Calculated properties

Ga2SiO5 (space group Pnnm) by SevenNet-l3i5+D3(BJ) (machine-learned potential) (remark: without LO-TO splitting) => ω_max(Γ) 1019 cm⁻¹
L10 ZnPd (space group P4/mmm), uniaxial strain ε = -1.6% along [001] by DFT (PBEsol) (remark: without LO-TO splitting) => ω_max(Γ) 216 cm⁻¹
NbAlC2 (space group P3m1) by PET-OMat-S (machine-learned potential) (remark: doubtful; without LO-TO splitting) => ω_max(Γ) 670 cm⁻¹
NiSBr (space group Pmmn) by vdW-DF (remark: without LO-TO splitting) => ω_max(Γ) 328 cm⁻¹